TiGeCSi in P3m1, neutral silicon-site vacancy (V_Si), 36-atom supercell by DFT (PBEsol) => greatest distance moved by any host atom 0.409 angstrom
B2 TiRu in Pm-3m, neutral N interstitial, 32-atom cell by DFT (PBE) => greatest distance moved by any host atom 0.377 angstrom
ordered ZnS0.2Se0.8 in Cm, neutral zinc self-interstitial (Zn_i), 30-atom supercell by DFT (PBE) => greatest distance moved by any host atom 0.163 angstrom
ordered Hf0.25Zr0.75O2 in P-42m, neutral oxygen-site vacancy (V_O) (next to 1 Hf and 1 Zr), 24-atom supercell by DFT (PBEsol) => greatest distance moved by any host atom 0.114 angstrom